Computed values

## Ta2VFe5B2 in P4/mbm
DFT (r2SCAN) results
absolute value of the spin moment μS at the V site (SOC included): 0.61 μ_B
net spin magnetic moment including spin–orbit interaction: 0.37 μB per formula unit

## uranium diarsenide (UAs2) in Pnma
DFT (r2SCAN) results
absolute value of the spin moment μS at the U site (SOC included): 1.87 μ_B
net spin magnetic moment including spin–orbit interaction: 1.92 μB per formula unit

## Sr4Th3PuN8 in R-3m
DFT (r2SCAN) results
absolute value of the spin moment μS at the Pu site (SOC included): 3.53 μ_B
net spin magnetic moment including spin–orbit interaction: 3.85 μB per formula unit

## Tl3NpTe4 in Cmmm
r²SCAN+rVV10 results
absolute value of the spin moment μS at the Np site (SOC included): 3.46 μ_B